Within harmonic transition-state theory on rev-vdW-DF2, the cleavage of adsorbed CH₃C(CH₃)O into adsorbed CH₃CCH₃ and one O adatom on the Si-terminated (021) face of TiSi₂ in the C49 structure (lattice constants ordered a < c < b) (remark: this method missed its lab check on barriers; the surface itself rearranges) is found to have a log10 kf(200 °C) in s⁻¹ of 8.5, a log10 kf(300 °C) in s⁻¹ of 9.4 and a log10 kf(400 °C) in s⁻¹ of 10.1.

The reaction CoCp2 → Co(C5H5)* + C5H5* (CoCp2 = bis(cyclopentadienyl)cobalt) at a full inhibitor layer of aniline (bound by aniline → C6H6N* + ½ H2; 2.0 per nm²) on bare Co(0001) (1.47 nm² cell) was studied in optB88-vdW//r²SCAN+rVV10 (remark: not checked against measurements; a surface atom is drawn up, over an unknown barrier; from a constrained structure, not a true saddle; its electronic state is in doubt; the true top may be higher), where its Ea from the adsorbed state equals 2.87 eV.